DFT results

B4 ZnO, Li_Zn–V_O pair, Q = 0, S = 1/2, point group ~Cs
functional: DD-PBE0 on HSE06 geometries
remark: this charge is never the stable one
net spin on all the Li atoms: 0.05 electrons
net spin on all the O atoms: 0.33 electrons
net spin on all the Zn atoms: 0.62 electrons